Calculated properties

DFT (r2SCAN) gives a Zn atom (neighbours O at 1.88, 1.89 and 1.94 Å; nearest metal Zn at 2.84 Å; 2.19 Å from the defect) at an O vacancy (charge +2; the missing O was bonded to 2 In and 2 Zn; nearest metals Zn at 2.2 Å, In at 2.4 Å, In at 2.4 Å, Ga at 3.0 Å and Zn at 3.5 Å) in InGaZnO4 (amorphous) (remark: such values missed their lab check; a learned potential made the glass; includes a lasting rearrangement of the glass) a ⁶⁷Zn quadrupole coupling C_Q (eQV_zz/h) of 50.9 MHz and an electric field gradient asymmetry parameter of 0.06.